{"formula": "O2 on GaN(0001) carrying Cl at a 3:4 ratio to the top Ga atoms", "case": "coverage 0.95 per nm², intact", "xc": "r2SCAN+rVV10", "remark": "the slab has an unscreened polarization field", "closest-contact distance between adsorbate O and surface Cl atoms not bonded to each other [Å]": 3.38, "largest O-O bond length change upon adsorption [Å]": 0.001}